Y3MnAlS7 (P63), P incorporated on the S sublattice (site 3 of 3), substitution level 1/14
functional: r²SCAN
remark: not the ground state
cell parameter a: 9.682 angstrom
lattice parameter c: 6.157 angstrom
average distance from the dopant site to its 5 nearest neighbors: 2.703 angstrom
change in average atomic volume: -0.296 %

Sc4TiIr5 (P4/mmm)
functional: r2SCAN+D3(BJ)
volume: 16.0 Å^3/atom

Ir2Pt2Ni (C2/m)
functional: SevenNet-l3i5 (machine-learned potential)
volume: 14.4 Å^3/atom

PbClI (P4/nmm), (100)-oriented surface, 9.5 Å thick
functional: mBEEF
remark: doubtful: it includes the strain energy of another functional's geometry
surface energy σ: -0.11 J m⁻²

As2O3, Ge substituting for As (site 2 of 2) in a sheet, 1 in 8
functional: r2SCAN+D3(BJ)
calculated largest Eg near the Fermi energy: 2.498 eV
calculated highest occupied to lowest unoccupied eigenvalue gap: 1.481 eV

Rb2MgFeH6 (P-3m1), (11-20)-oriented surface, 11.9 Å thick
functional: HSE06
calculated energy gap: 2.23 eV

Ra2MgF6 (I4/mmm)
functional: PBEsol
remark: doubtful
hole effective mass (harmonic mean over directions): 2.999 m_e

CaBi2O4 (C2/m), (001)-oriented surface, 18.3 Å thick
functional: PBEsol
ionization energy: 5.63 eV

Ir2Rh3Co5 (P3m1), Fe incorporated on the Co sublattice (site 3 of 5), Fe doping level: 6.67%
functional: PBEsol
cell parameter a: 2.626 angstrom
lattice parameter c: 20.65 angstrom
average distance from the dopant site to its 12 nearest neighbors: 2.539 angstrom
change in average atomic volume: 0.187 %

Cd2ZnS3 (P63mc), Al incorporated on the Zn sublattice, substitution level 1/6
functional: HSE06
remark: doubtful: it includes the strain energy of another functional's geometry
substitutional energy: 0.82 eV

Sn2ZnO3 (Pmn21), two-dimensional crystal, 1-layer
functional: LDA
CBM effective mass: 0.72 m_e

SrAg3Ga (I4mm), neutral vacant Ga site, relative to the pure elements, supercell of 25 atoms
functional: PBEsol
energy of formation: 0.12 eV

Mg2HfSnO6 (R3), neutral vacant Sn site, 40-atom supercell
functional: r²SCAN
calculated largest Eg near the Fermi energy: 3.047 eV
calculated highest occupied to lowest unoccupied eigenvalue gap: 0.000 eV

gamma-TiAl (P4/mmm), Mg incorporated on the Al sublattice, Mg doping level: 25%
functional: OFR2
density of states N(E) averaged over approximately EF ± 0.4 eV: 0.933 states/eV per atom

HfTa2C2 (Immm), (010)-oriented surface, 8.6 Å thick
functional: PBEsol
vacuum work function: 3.85 eV

LaLuS3 (Pnma)
functional: r²SCAN
volume: 24.3 Å^3/atom